Computed values

## OH⁻ attack on the phosphosilicate glass (PSG) model cluster PO(OH)2-OSi(OH)3 in water with rupture of the P–O bond, 3 extra explicit H2O, [etchant] = 1 M, direct route, no adduct
PBE0-D3(BJ)/SMD//B3LYP-D4 results
remark: this method missed its lab check
activation free energy at 25 °C (largest rise from the reactants or any earlier minimum): 133.6 kJ mol⁻¹
log10 of the pseudo-first-order Eyring rate constant per bond in s⁻¹ at 25 °C and 1 mol/L etchant: -10.6

## hydroxyl-covered monoclinic ZrO2(001) with a bridging OH density of 7.5 × 10¹⁴ cm⁻², surface O atom (bonded to 3 Zr; 1.8 Å below the surface's top heavy atom; one of 4 alike)
PBEsol ΔSCF on r²SCAN+rVV10 geometries results
remark: its lab check passed, but had no case like this
O 1s CEBE (vs. vacuum, calibrated to one measured line): 535.05 eV
O 1s binding energy shift relative to the substrate peak: -0.08 eV